According to r2SCAN+rVV10, a Zr atom (bonded to 4 N, and to O of the surface) of intact adsorbed Zr(NEtMe)4 on amorphous Al2O3 with 7.2 OH per nm² (coverage 0.45 per nm²) (remark: one small patch, and a learned potential made the glass; the surface is metastable, as it has a lower form; at best metastable, as a reacted form is lower; a bond of the surface opens) has a shortest Zr–N bond length of 2.04 Å, a longest Zr–N bond length of 2.34 Å, a d(Zr–O_surf) of 2.57 Å and a vertical distance above the highest heavy atom of the adsorbate-free surface of 1.3 Å.